| Compound | System | Method | Remark | Nuclear quadrupole coupling constant C_Q of ¹⁷O [MHz] | EFG asymmetry parameter η |
|---|---|---|---|---|---|
| reduced-density amorphous InGaZnO4 (ρ = 5.24 g cm⁻³) | O atom (bonded to 2 In, 1 Ga and 1 Zn at 1.88 to 2.21 Å), defect-free, quenched sample 3 | DFT (r2SCAN) | such values missed their lab check; a learned potential made the glass | 2.89 | 0.32 |